Computed values

[DFT (PBEsol)] Cd4HgS3Se2 [R3m, No. 160], (010) surface, 4.2 Å thin film: surface formation energy = 0.28 J/m^2
[r2SCAN meta-GGA] Co4Rh3 [R-3m, No. 166], (11-20) surface, 6.5 Å thin film: surface formation energy = 2.30 J/m^2
[PET-MAD-S 1.6 (machine-learned potential)] Cl2CuFRb [I4/mcm, No. 140], (100) surface, 14.6 Å thin film: surface formation energy = 0.25 J/m^2
[HSEsol] Ga2MoTi3 [P4/mmm, No. 123], (110) surface, 6.8 Å thin film (remark: doubtful: it includes the strain energy of another functional's geometry): surface formation energy = 2.26 J/m^2
[r2SCAN meta-GGA] Ag5Au6Ge [C2/m, No. 12], (010) surface, 8.6 Å thin film: surface formation energy = 1.01 J/m^2
[PET-MAD-S 1.6 (machine-learned potential)] RhPt2 [I41/amd], (001) surface, 5.8 Å film: surface formation energy = 2.39 J/m^2
[r2SCAN meta-GGA] HfS4W [P21, No. 4], (100) surface, 11.3 Å thin film (remark: doubtful: it includes the strain energy of another functional's geometry): surface formation energy = 0.64 J/m^2
[DFT (PBEsol)] HfZr2Ga2 [P4/mbm], (101) surface, 11.5 Å film: surface formation energy = 2.09 J/m^2
[SevenNet-0 (machine-learned potential)] Rb2SrSnTe4 [I-42m], (001) surface, 15.9 Å film: surface formation energy = 0.27 J/m^2
[PET-MAD-S 1.6 (machine-learned potential)] Au2CaMg4 [P42/mnm, No. 136], (001) surface, 4.4 Å thin film: surface formation energy = 0.91 J/m^2
[HSE06 hybrid DFT] TiV5W6 [Immm, No. 71], (001) surface, 19.5 Å thin film (remark: doubtful: it includes the strain energy of another functional's geometry): surface formation energy = 3.25 J/m^2
[vdW-DF2] Ge2La3Pt4 [C2/m, No. 12], (010) surface, 8.6 Å thin film (remark: doubtful: it includes the strain energy of another functional's geometry): surface formation energy = 0.88 J/m^2